Crystal & Symmetry & System & Theory & Result \\
\hline
HoRbS$_2$ & R$\bar{3}$m & - & r²SCAN+rVV10 and r²SCAN & frequency of the strongest IR mode 180 cm⁻¹; highest infrared intensity among the vibrational modes 1078 km/mol; total infrared absorption intensity 1353 km/mol; highest LO frequency of the IR-active modes 298 cm⁻¹ \\
spinel Co$_3$O$_4$ & - & - & r²SCAN+U & rms atomic displacement of cobalt per Cartesian direction at 0 K 0.034 Å; rms atomic displacement of oxygen per Cartesian direction at 0 K 0.048 Å \\
SrAg2SnSe4 & I222 & holes & HSE06 + spin-orbit coupling & maximum S²σ/τ at 300 K 2.8 ×10¹⁰ W/(m K² s); maximum S²σ/τ at 600 K 7.8 ×10¹⁰ W/(m K² s); maximum S²σ/τ at 900 K 14 ×10¹⁰ W/(m K² s) \\
C$_4$H$_5$LiO$_6$ & P2$_1$ & - & r²SCAN & refractive index for light polarized along the b axis 1.470; index of refraction (polarization at polar angle 80° from z, azimuth 180° from x) 1.546; index of refraction (polarization at polar angle 10° from z, azimuth 0° from x) 1.579 \\